r²SCAN+rVV10 run on BaGdAuTe3 (space group Cmcm) finished: Au–Te nearest-neighbor distance = 2.76 Å, Gd–Te nearest-neighbor distance = 3.10 Å, Ba–Te nearest-neighbor distance = 3.47 Å